Simulation summary

DFT-r2SCAN gives LaMgZnIn2 (I-4m2) an intraband plasma frequency of 3.70 eV, a root-mean-square Fermi velocity of 6.78 ×10⁵ m/s, a bulk resistivity × electron mean free path of 26.8 ×10⁻¹⁶ Ω m², a ħω_p,min of 2.80 eV, a Drude plasma energy (maximum over directions) of 4.08 eV and a figure of merit ρλ along the optimal transport axis of 23.9 ×10⁻¹⁶ Ω m². r2SCAN+rVV10 predicts that NaCrGeSe3 (P21/m) has an effective mass of electrons of 0.96 m_e. DFT-r2SCAN predicts that MgAu5Zn2 (Fmm2) has a real part of the relative permittivity at 633 nm of -18 and an imaginary permittivity ε″ at 633 nm of 8.2. r2SCAN+rVV10 predicts that La6RuTe5 (C2/m) has a cell volume per atom of 33 Å^3/atom. DFT-r2SCAN gives BaSr2CaPt (P4/mmm) a C11 of 47.4 GPa, a C12 of 11.0 GPa, a C13 of 13.4 GPa, a C33 of 43.2 GPa, a C44 of 11.7 GPa and a C66 of 10.0 GPa. DFT-r2SCAN predicts that Y2Au2Sn (P42/mnm) has a 5p orbital population per Sn atom (occupied states) of 3.0 and a barycentre of the filled part of the Sn 5p band referenced to the Fermi energy of -2.68 eV. DFT-r2SCAN gives Mg3CrHf2N6 (C2/m) a μ_Cr of 2.06 μ_B. DFT-HSE06 gives Rb3PrPm2O6 (C2/m) (remark: 4f levels left out) a theoretical direct gap Eg^dir of 4.91 eV.